* amorphous oxide with a metal composition of In:Ga:Zn = 2:3:1, Ga atom (bonded to 4 O; 3.20 Å from the defect) at interstitial H (charge -1; as a hydroxyl; nearest metals Zn at 2.3 Å, Ga at 2.5 Å, In at 2.7 Å, In at 3.0 Å and Ga at 3.1 Å): r²SCAN (remark: such values missed their lab check; a learned potential made the glass; it may ionize in a larger cell; metals trap two of the electrons, and in HSE06 such forms are almost never as stable as charge +1; includes a lasting rearrangement of the glass) ⁷¹Ga C_Q -8.9 MHz, electric field gradient asymmetry parameter 0.59
* chlorinated α-Al2O3(0001) (terminal Cl: 5.1 per nm², bridging OH: 5.1 per nm²), reaction O-H* + Ti(OiPr)4 → O-Ti(OiPr)3* + iPrOH (first ligand exchange), in-plane supercell area 1.37 nm²: r2SCAN+rVV10 (remark: the saddle covers only a later part of the step) zero-point vibrational energy correction to Ea, relative to an intermediate -0.06 eV, ΔZPE of the transition state relative to the separated reactants -0.05 eV
* amorphous indium gallium oxide with an atomic In:Ga ratio of 1:2, O atom (bonded to 3 Ga; 3.78 Å from the defect) at an O vacancy (charge +2; the missing O was bonded to 1 In and 2 Ga; nearest metals Ga at 2.4 Å, In at 2.5 Å, Ga at 2.5 Å, In at 3.1 Å and Ga at 3.6 Å): HSE06 on r2SCAN geometries (remark: such values missed their lab check; a learned potential made the glass; includes a lasting rearrangement of the glass) ¹⁷O C_Q 6.90 MHz
* hexagonal Ta2AlC (P63/mmc), vacancy-assisted lanthanum migration, substituting for Al, as a complex with a vacant Al site: r²SCAN magnetic moment of La at the transition state 0 μ_B, defect relaxation volume in the saddle-point configuration 14.3 Å3, shortest La-Ta interatomic distance at the saddle point 2.75 Å, shortest La-Al interatomic distance at the saddle point 3.06 Å
* Ga2O3 in the amorphous phase, Ga atom (bonded to 5 O; to 4 O without the defect; 3.43 Å from the defect) at interstitial H (charge -1; as a hydroxyl; nearest metals Ga at 2.5 Å, Ga at 2.6 Å, Ga at 3.1 Å, Ga at 3.1 Å and Ga at 3.2 Å): HSE06 on r2SCAN geometries (remark: such values missed their lab check; a learned potential made the glass; metals trap two of the electrons; includes a lasting rearrangement of the glass) ⁷¹Ga C_Q -26.0 MHz
* diffusion of the pair of substitutional Sb and a vacancy on Si sites along the (211) twin boundary in C11b WSi2: RPBE (remark: not checked against measurements) energy change on moving the defect from bulk WSi2 to the boundary (negative if energetically favourable) -1.42 eV
* cubic molybdenum (Im-3m), random substitution of molybdenum by palladium, 12.0 for every 100 atomic sites of the perfect crystal: GGA-PBEsol RMS atomic displacement from lattice sites 0.08 Å, ε₁,max over all cells, relative to the perfect crystal at equal volume, ±2 points 0.3 %
* amorphous HfO2 on amorphous In2O3, O vacancy with 2 N in place of 2 O beside it (charge +5; spin moment 1 μB; 0.7 Å into the amorphous In2O3 from the interface; nearest its centre are Hf at 1.1 Å, O at 1.2 Å and N at 2.1 Å) in a stack: PBEsol on HSE06 geometries (remark: atoms' shifts narrowly missed their lab check; one small model of the interface; includes a wider rearrangement of the stack; an unsure alignment; atoms move off their sites; the defect has rebonded away from its first site) initial-state In 3d XPS shift produced by the defect at a single atomic site 2.8 Å from its center 0.94 eV, defect-induced In 3d core-level binding energy shift (initial-state approximation, mean of 2 atoms at 2.9 Å from the defect centre) 0.55 eV, initial-state In 3d XPS shift produced by the defect at a single atomic site 3.2 Å from its center -0.24 eV, initial-state Hf 4f XPS shift produced by the defect at a single atomic site 3.6 Å from its center 0.25 eV, initial-state O 1s XPS shift produced by the defect at a single atomic site 3.7 Å from its center 0.44 eV, initial-state O 1s BE shift due to the defect for the atom with the lower of 2 distinct values 3.9 Å from its center 0.49 eV
* reaction TaH3Cp2(g) + Si2H6(g) → TaSi2(s) + 2 CpH(g) + 7/2 H2(g): r2SCAN+rVV10//rev-vdW-DF2 (remark: this method missed its lab check, putting depositions too far uphill) reaction energy from total electronic energies -0.54 eV, ΔrG at 200 °C, pi = 1 bar for every gas -2.64 eV, ΔrG at 300 °C, pi = 1 bar for every gas -3.06 eV, ΔrG at 400 °C, pi = 1 bar for every gas -3.48 eV
* magnesium monoxide, complex of substitutional nitrogen on the oxygen site and a hydrogen interstitial (N(O)–H(i)), charge -1, spin 1/2, about Cs symmetry, nucleus: H with 4 Mg at 1.85 to 1.88 Å and 4 O at 1.91 to 1.98 Å, part of the defect and with the most spin: PBEsol on HSE06 geometries (remark: this charge is never the stable one) A_iso(¹H) 1043 MHz, ¹H anisotropic hyperfine constant b (A∥ = a + 2b) 1.37 MHz, site spin magnetisation (Voronoi-cell integration) 0.456 electrons
* interstitial Rh in amorphous Zn2SiO4, q = 0, average of the lowest-energy sites of the cells: r²SCAN (remark: this method missed its lab check; a learned potential made the glass) nearest-neighbor distance of Rh 2.04 Å
* LaCl3(s) (P63/m), etch reaction LaCl3(s) + CF3COOH(g) → LaCl2(CF3COO)(g) + HCl(g): HSE06-D3(BJ)//r2SCAN+rVV10 (remark: only r2SCAN+rVV10 has a lab check's verdict) ΔE_rxn per atom removed (overall reaction) 3.43 eV